Computed values

polar o-phase (Pca21) Hf0.5Zr0.5O2 (001) film with 6 layers of metal ions and vacuum on both sides, polar axis c, Hf and Zr in alternate planes, 1×2 cell, with 2 × (OH⁻ added on the positive face and H⁺ added on the negative face), doped with 2 Sc for Hf and 1 O vacancy per 53 Å² cell, dopants in the outermost cation layer at the polarization's positive face
functional: PBEsol on r²SCAN+rVV10 geometries
remark: not checked against measurements; includes a lasting rearrangement of the host
Sc solution energy with bixbyite Sc2O3 as source and monoclinic HfO2 as sink: 0.042 eV per Sc